Simulation summary

Calculations on PtIr3Ge4 in P4/mmm with MS1 (remark: doubtful: it includes the strain energy of another functional's geometry) yield a ΔEf of -0.02 eV per atom.

With HSE06, we obtain for WMo5Al2 in P-4m2 (remark: doubtful: it includes the strain energy of another functional's geometry) a ΔEf of -0.21 eV per atom.